{"formula": "Pt₄CoRuCu₈", "sg": "#10", "xc": "r2SCAN meta-GGA", "near-Fermi-level density of states (DOS, window half-width ≈ 0.4 eV) [states/eV per atom]": 0.500, "spin polarisation near the Fermi level [%]": -10.72, "maximum atom-resolved spin moment [μB]": 1.929}